Simulation summary

According to DFT-HSE06, a near-interface V_O–F defect in the a-SiO2/β-Ga2O3(-201) stack (depth 1.0 Å in β-Ga2O3 (from interface 1)) (remark: one site in one model) has an integrated spin density in charge state +1 of 0.00 μ_B, a length of the shortest bond formed by the F atom, with Si, charge state +1 of 1.634 Å and a net atomic charge on the F atom from IAO population analysis, charge state +1 of -0.49 e.

At the ωB97M-V//ωB97X-D3(BJ) level, the gas-phase dissociation Co(CO)(NO)(NMe3)⁻ → Co(CO)(NO)⁻ + NMe3 (remark: not checked against measurements; spin-contaminated) shows a dissociation energy at 0 K of 0.16 eV.

At the DFT-r2SCAN level, boron diffusion along the CSL heterointerface of Rh(111) and β-phase Si3N4(0001) (surface cell ratio 25:3, misorientation 30°, ε1 = 2% and ε2 = 2% in Si3N4) (remark: this method missed its lab check; an idealized interface) shows an energy penalty for substitutional occupancy by B relative to its most stable state there of 0.33 eV and a ΔE(B_i) relative to the most stable B state there of 0.00 eV.

According to harmonic transition-state theory on RPBE//rev-vdW-DF2, dissociation of adsorbed TaF5 into TaF4* and F* on Si-terminated TaSi2(10-12) bearing 6.5 CH3 per nm² (cell cross-section 1.53 nm^2) (remark: the surface itself rearranges; the layer rearranges into a higher form than its reference, and a lower one may exist; getting through the layer probably has a higher barrier; may be too fast, as any rise to the separated fragments isn't counted; the reactant is unbound in this method, so this means little) has a log10(k_f/s⁻¹) at 200 °C of -3.6, a log10(k_f/s⁻¹) at 300 °C of -1.0 and a log10(k_f/s⁻¹) at 400 °C of 0.8.

At the rev-vdW-DF2 level, the band of the Si-C stretch of CH3 bonded to Si (one mode per cell) at the reacting site after the step SiMe3(NMe2) → SiMe3* + NMe2* on bare W(110) (1.1 nm² cell) (remark: the product may have lower forms) shows a mean bond distance of the stretching bonds of 1.911 Å.

At the DFT-PBEsol level, S diffusion along the coincidence-site-lattice interface between Ir(111) and O-terminated α-quartz SiO2(0001) (surface cell ratio 13:4, misorientation 13.9°, ε1 = -0.4% and ε2 = -0.4% in SiO2) (remark: the same calculation in r2SCAN missed its lab check; an idealized interface) shows a segregation energy referenced to the solute's lowest-energy site in bulk Ir (negative values favor segregation) of -2.86 eV.

According to harmonic transition-state theory on rev-vdW-DF2, the elementary step MoNBr* + H* → MoN* + HBr* on β-Mo2N(001) with mixed Mo/N termination (remark: this method missed its lab check on barriers; the path's real top is probably higher; only an estimate, as no saddle converged) has a common logarithm of the rate constant of the forward reaction in s⁻¹ per site, at 200 °C and unit coverages of -14.7, a common logarithm of the rate constant of the forward reaction in s⁻¹ per site, at 300 °C and unit coverages of -9.6 and a common logarithm of the rate constant of the forward reaction in s⁻¹ per site, at 400 °C and unit coverages of -6.0.

At the LDA on r2SCAN+rVV10 geometries level, wurtzite GaN with Cr replacing Ga at the 180° domain wall on (21-30) (IDB* structure, kink-kink separation 2.5 cells, kink-mediated wall motion using the existing kinks, defect charge state q = 0, areal density 1/(87 Å²) on the wall) (remark: not checked against measurements; one structure has almost no gap) shows an E_b to the domain wall (positive if attractive) of 0.304 eV and an abs(ΔE) between the two domains of 0.003 eV.

At the ωB97M-V/SMD//B3LYP-D4 level, the aqueous cleavage of the Ge-Si bond of GeH3-SiH3 (a cluster model of SiGe) by water (helped by H3PO4) (3 further explicit waters, etchant at 1 mol/L, direct path with no adduct) (remark: this method missed its lab check; ωB97M-V's barriers for Ge and SiGe are far above those from measured etch rates) shows a ΔG‡ component at 25 °C from the electronic energy in vacuum of 164.1 kJ/mol, a continuum solvation component of the Gibbs free energy barrier at 25 °C of -7.7 kJ/mol, a ΔZPE‡ at 25 °C of -9.7 kJ/mol, a thermal enthalpy term ΔH‡_therm of the Gibbs energy of activation at 25 °C of 1.6 kJ/mol and an entropic component of the activation free energy (−TΔS, 25 °C) of 45.8 kJ/mol.

At the r2SCAN-D4//ωB97X-D3(BJ) level, gaseous Cu(nacnac)(C2H4) (name: (N,N'-dimethyl-2,4-pentanediiminato)(ethylene)copper) (remark: not checked against measurements; the ion is at best metastable) shows an adiabatic electron affinity (anion optimises to a rearranged structure) of -0.68 eV and an anion VDE (rearranged anion structure) of 1.52 eV.

According to PBEsol on HSE06 geometries, Ge on Al's site next to Li on Al's site in wurtzite AlN (P63mc) (charge 0, spin 1/2, about Cs symmetry, nucleus: Al with 4 N at 1.89 to 1.90 Å, 2.82 Å from the atom with the most spin) has a ²⁷Al quadrupolar coupling constant of 1.91 MHz and a spin density integrated over the atom's Voronoi cell of -0.001 electrons.

According to DFT-HSE06, C_N near the Al2O3/GaN(0001) interface (1.5 Å inside GaN from interface 1, Al2O3/GaN on the (0001) Ga face) (remark: one site in one model; includes a wider rearrangement of the stack; its depth differs with its charge; this method missed its lab check) has a thermodynamic charge transition level ε(+4/+3) referenced to the GaN valence band maximum of 0.01 eV, a thermodynamic charge transition level ε(+3/0) referenced to the GaN valence band maximum of 0.84 eV and a thermodynamic charge transition level ε(+3/-1) referenced to the GaN valence band maximum of 0.82 eV.

At the RPBE on rescaled r2SCAN geometries level, carbon trapped by the titanium vacancy in TiAlN2 (I41/amd, tetragonal) (C next to 1 N, one Al atom moved from its own site to a site of Ti, host N displaced off the lattice sites, including the vacancy's formation, C taken from CH4 with release of H2, removed Ti referred to the pure element) (remark: not checked against measurements; a site further from the vacancy may bind it more) shows a solution energy without ZPE correction of 7.83 eV and an energy of dissolution (r2SCAN ZPVE included) of 7.33 eV.

At the DFT (LDA) level, polar orthorhombic (Pca21) HfO2 with Sr on 6.25% of the cation sites and compensating vacancies on 3.12% of the O sites ((001) film at 0% biaxial strain, one quasi-random Hf30Sr2O62 cell, uniform polarization reversal with oxygen crossing the cation planes, through Pbcm) (remark: not checked against measurements) shows a barrier height for polarization switching of 144.5 meV per formula unit, a reaction energy of polarization switching, E_final − E_initial, without dopant rearrangement of -0.1 meV per formula unit and a P_sp (half the switching charge along c) of 63.0 μC/cm2.

According to DFT-HSE06, tantalum at the hafnium position adjacent to nitrogen at the oxygen position in HZO (HfZrO4) (Pc, monoclinic) (polar orthorhombic phase, Hf and Zr in alternate (001) planes, charge -1, spin 1/2, on the O site with 2 Hf and 2 Zr at a mean 2.19 Å, about C1 symmetry, nucleus: O with 1 Ta at 2.07 Å, 1 Zr at 2.13 Å and 1 Hf at 2.15 Å, 2.07 Å from the atom with the most spin) has a ¹⁷O isotropic hyperfine coupling constant of 4.35 MHz, an anisotropic ¹⁷O hyperfine coupling constant b (A∥ = a + 2b) of -2.81 MHz, an e²qQ/h for ¹⁷O of 2.41 MHz, an EFG asymmetry (V_xx − V_yy)/V_zz of 0.28, a spin density integrated over the atom's Voronoi cell of 0.034 electrons and an atomic s spin population ρ_s (PAW sphere) of -0.001 electrons.

At the HSE06-D3(BJ)//r2SCAN+rVV10 level, the reaction O-H* + Ti(OiPr)4 → O-Ti(OiPr)3* + iPrOH (first ligand exchange) on (-111) surface of monoclinic ZrO2, hydroxylated with 4.5 bridging OH per nm² (slab area 1.33 nm² per cell) (remark: not checked against measurements) shows an energy of reaction ΔE_r (reactants and products both separated) of -3.11 eV, a ΔE_rxn (separated reactants → separated products, best site found) of -3.19 eV, a reaction energy from isolated reactants to adsorbed products (before desorption) of -2.98 eV and an energy change on desorption of the product molecule (adsorbed → gas) of -0.13 eV.

According to DFT-r2SCAN, He migration by the interstitial mechanism in Ta2N (P-31m) (at the highest saddle for diffusion in three dimensions, He next to 4 Ta and 3 N) has a closest He-Ta contact of 1.95 Å, a closest He-N contact of 2.07 Å, a d(He–nearest ideal Ta site) of 1.72 Å and a helium hopping distance of 1.90 Å.

According to r2SCAN+rVV10 + harmonic transition-state theory on rescaled r2SCAN geometries and vibrations, I migration by the interstitial mechanism in TiSi (Pnma) (at rest I takes a site of Si and pushes that atom out, in the fastest direction, along [100], under 1 bar of I2, as if the solution stayed dilute and no compound formed) (remark: not checked against measurements; the lowest interstitial has a host atom off its site, which may take a high barrier to reach; in the undisturbed crystal it would dissolve less, bind to vacancies much more strongly and perhaps move faster; the small cell strains the interstitial, raising its energy; the small cell strains the saddle, raising its energy; one saddle of the network is mostly a move of host atoms, with an assumed prefactor) has a log₁₀[Φ/(atoms m⁻¹ s⁻¹)] at 100 °C of -120.5, a log₁₀[Φ/(atoms m⁻¹ s⁻¹)] at 400 °C of -59.0 and a log₁₀[Φ/(atoms m⁻¹ s⁻¹)] at 800 °C of -30.5.

According to rev-vdW-DF2, the reaction TiCpCl3(g) + Si3H8(g) → TiSi2(s) + CpH(g) + SiCl2(g) + 3 H2(g) + HCl(g) (remark: this method missed its lab check, putting depositions too far uphill) has a reaction energy without zero-point or thermal corrections of 2.42 eV, a Δ_rG at 200 °C, p_i = 1 bar for every gas of 0.06 eV, a Δ_rG at 300 °C, p_i = 1 bar for every gas of -0.39 eV and a Δ_rG at 400 °C, p_i = 1 bar for every gas of -0.83 eV.

According to ωB97M-V/C-PCM//B3LYP-D4, the aqueous cleavage of the Si-Si bond of Si(OH)3-SiH2PH2 (a cluster model of phosphorus-doped silicon) by HF2⁻ (with 3 extra explicit water molecules and 1 M etchant, via an associative route) (remark: this method missed its lab check; in ωB97M-V/SMD it lies below a neighboring minimum, so is no barrier from that side) has a ΔG(TS3, H transfer) vs. separated reactants at 25 °C of 27.7 kJ/mol.

At the HISS level, N on C's site next to O on C's site in 4H-SiC (P63mc) (on the hexagonal site of C and the hexagonal site of C, net spin 0 μB at charge +3 and 1 μB at charge +2) (remark: the pair isn't bound at some charges) shows a generalised configuration coordinate offset ΔQ between the +3 and +2 charge states of 3.27 amu^½ Å and a peak atomic displacement for the +3/+2 charge-state pair of 0.64 Å.

At the LAK on r2SCAN geometries level, an O atom (bonded to 4 In at 2.18 to 2.31 Å) in amorphous oxide with a metal composition of In:Ga:Zn = 10:1:1 (defect-free, melt-quenched sample 5) (remark: such values missed their lab check; a learned potential made the glass) shows a ¹⁷O NMR quadrupolar coupling parameter C_Q of 2.94 MHz.

According to r2SCAN with half a core hole, an O atom (neighbours Ga at 1.87 Å (which has 4 O), Zn at 1.99 Å (4 O), Zn at 2.02 Å (4 O), Zn at 2.26 Å (3 O); 3.45 Å from the defect) at an O vacancy (charge 0; the missing O was bonded to 4 Zn; nearest metals Zn at 1.6 Å, Zn at 1.8 Å, Zn at 1.8 Å, Zn at 2.9 Å and Zn at 3.1 Å) in amorphous In-Ga-Zn oxide (In:Ga:Zn = 1:3:6) (remark: such values missed their lab check; a learned potential made the glass) has a defect-induced shift of the same atom's O K-edge onset of -0.42 eV and an O K-edge absorption centroid shift relative to the same atom without the defect of -0.15 eV.

At the DFT-r2SCAN level, an O atom (bonded to 1 In, 1 Ga and 1 Zn; 3.78 Å from the defect) at interstitial H (charge -1; as a hydroxyl; nearest metals Ga at 2.5 Å, In at 2.7 Å, In at 2.8 Å, In at 3.0 Å and Ga at 3.0 Å) in amorphous oxide with a metal composition of In:Ga:Zn = 2:3:1 (remark: such values missed their lab check; a learned potential made the glass; it may ionize in a larger cell; metals trap two of the electrons, and in HSE06 such forms are almost never as stable as charge +1) shows a ¹⁷O NMR quadrupolar coupling parameter C_Q of 5.50 MHz and an electric-field-gradient (EFG) asymmetry η of 0.18.